DFT-r2SCAN gives the He interstitial in HfAsS (Immm, no. 71) a change in total cell magnetisation on addition of one helium atom of 0.00 μB.
DFT-r2SCAN predicts that the He interstitial in β-zirconium monosilicide has a change in total cell magnetisation on addition of one helium atom of 0.00 μB.
BEEF-vdW gives the He interstitial in MgVSi₂O₆ (C2/c, no. 15) a change in total cell magnetisation on addition of one helium atom of 0.00 μB.
DFT-r2SCAN predicts that the He interstitial in Ti₅VC₄ (C2/m, no. 12) has a change in total cell magnetisation on addition of one helium atom of 0.75 μB.
DFT-r2SCAN predicts that interstitial He in Sc4CuGa3 (Amm2) has a change in total cell magnetisation on addition of one helium atom of -0.51 μB.